The reaction Ru(C6H6)(chd·H)* + H2 → Ru(chd·H)(H2)* + C6H6 (with further changes of bonds) on methylated amorphous SiO2 (a model of SiOCH), with 2.8 Si-CH3 and 1.4 OH per nm², carrying the product of O-H* + Ru(C6H6)(chd) → O-Ru(C6H6)(chd·H)* (1.45 nm² cell, gas at 10 Pa) was studied in transition-state theory on optB88-vdW//r2SCAN+rVV10 (remark: not checked against measurements; one patch of a glass that a learned potential made; other bonds change too; the slab may have a lower form), where its Arrhenius activation energy for desorption of the gaseous product at 250 °C equals 0.52 eV and its lg(k_des/s⁻¹) for gaseous product desorption, T = 250 °C equals 10.8.
The reaction N-H* + MoF6 → N-MoF5* + HF on non-crystalline Si3N4 with areal densities of 4.3 F and 4.3 NH per square nanometre (1.16 nm² cell, gas at 10 Pa) was studied in transition-state theory on HSE06-D3(BJ)//r2SCAN+rVV10 (remark: not checked against measurements; its edge-sharing tetrahedra may be unusually reactive; one patch of a glass that a learned potential made; the slab has a lower form; with estimated vibrations), where its Arrhenius activation energy for desorption of the gaseous product at 250 °C equals 0.35 eV and its lg(k_des/s⁻¹) for gaseous product desorption, T = 250 °C equals 12.8.
Within transition-state theory on ωB97M-V//r2SCAN+rVV10, the reaction [C4H10O3P]H* + HfI4 → [C4H10O3P]HfI3* + HI at a full inhibitor layer of butylphosphonic acid (bound by BuPO3H2 + OH* → PC4H10O3* + H2O; 3.3 per nm²) on amorphous HfO2 with 6.7 OH per nm² (1.19 nm² cell, gas at 10 Pa) (remark: not checked against measurements; one patch of a glass that a learned potential made; with estimated vibrations) is found to have an Arrhenius activation energy for desorption of the gaseous product at 250 °C of 0.55 eV and a lg(k_des/s⁻¹) for gaseous product desorption, T = 250 °C of 10.2.